DFT results

Crystal, Symmetry, Case, Method, Result
(111)-oriented L12 Pt3Ti surface, Pm-3m, 9.0 Å thick, GGA-PBEsol, density of states within about 0.2 eV of the Fermi level 0.495 states/eV per atom
BiMg, -, "slab model of the (11-20) surface, around 9 Å in thickness", GGA-PBEsol, density of states within about 0.2 eV of the Fermi level 0.354 states/eV per atom
(110)-oriented PtLaGe surface, I41md, 6.1 Å thick, r²SCAN, density of states within about 0.2 eV of the Fermi level 0.637 states/eV per atom
(010)-oriented gallium-I surface, -, 7.6 Å thick, GGA-PBE, density of states within about 0.2 eV of the Fermi level 0.406 states/eV per atom
(010)-oriented Ta2AsP surface, Imm2, 10.2 Å thick, GGA-PBE, density of states within about 0.2 eV of the Fermi level 0.517 states/eV per atom
InTi2N3, P-3m1, -, GGA-PBEsol, density of states within about 0.2 eV of the Fermi level 0.297 states/eV per atom
HfZrTi4N6, C2/m, "(100) surface, 9.2 Å film", r²SCAN, density of states within about 0.2 eV of the Fermi level 0.330 states/eV per atom
(100)-oriented SnAl3 surface, I4/mmm, 6.4 Å thick, revPBE+SOC, density of states within about 0.2 eV of the Fermi level 0.437 states/eV per atom
PbGeSi6C6Sn2, Pm, "sheet, 2 layers", r2SCAN+SOC, density of states within about 0.2 eV of the Fermi level 0.155 states/eV per atom
NiSBr, Pmmn, "two-dimensional (2D) nanosheet, 1 ML", optB88-vdW, density of states within about 0.2 eV of the Fermi level 0.678 states/eV per atom
(100)-oriented NiCoHfSi2 surface, I-4m2, 5.6 Å thick, GGA-PBE, density of states within about 0.2 eV of the Fermi level 0.959 states/eV per atom; spin polarisation near the Fermi level -3.98 %; largest spin moment on one atom 0.186 μB
In2CO, P3m1, -, GGA-PBE, density of states within about 0.2 eV of the Fermi level 0.201 states/eV per atom; shear modulus (Hill average) 32.50 GPa; Young's modulus (Hill average) 87.61 GPa; elastic constant C11 149.8 GPa; elastic constant C12 96.85 GPa; elastic constant C13 66.63 GPa